First-principles data

Task: estimate the r2SCAN result for Ga3 Sr1 Zn2 (space group P6/mmm, no. 191).
Answer: width of hyperbolic range 0.00 eV and mean interband ε2 from 800 to 2500 nm 40

Q: What does r2SCAN give for Fe2CuGa (space group I4/mmm)?
A: The energy of formation is -0.07 eV per atom.